BaCaZn2Sn2 (space group Imm2), at 2 GPa by r2SCAN → distance from barium to the furthest atom in its first coordination sphere 3.509 angstrom, volume strain εV -4.576 %
BaSb3 (space group P21/c), -2.4% biaxial strain in the (001) plane by HSE06 → distance from barium to the furthest atom in its first coordination sphere 3.881 angstrom, lattice strain perpendicular to the (001) planes 2.093 %